First-principles data

a free-standing (011) film of 3 cation layers cut from non-polar orthorhombic (Pbcn) HfO2, indexed on a 4.9 × 5.7 × 5.2 Å cell, bare; PBEsol on r2SCAN+rVV10 geometries (remark: not checked against measurements); E(parent bulk) − E(monoclinic P21/c bulk) 133.1 meV per cation
nonpolar o-phase (Pbcn) ZrO₂ (100) film with 6 layers of metal ions and vacuum on both sides, indexed on a 5.0 × 5.6 × 5.2 Å cell, with 2 H2O taken up on each face per 29 Å² cell; one-shot HSE06 on r2SCAN+rVV10 orbitals and geometries (remark: not checked against measurements); E(parent bulk) − E(monoclinic P21/c bulk) 108.6 meV per cation